Simulation summary

## ordered Zn₀.₅Cd₀.₅SnO₃ in R32, no. 155
LDA results
remark: doubtful: it includes the strain energy of another functional's geometry
excess enthalpy over a mechanical mixture of R-3c CdSnO₃ and R-3c ZnSnO₃: 20.38 meV per atom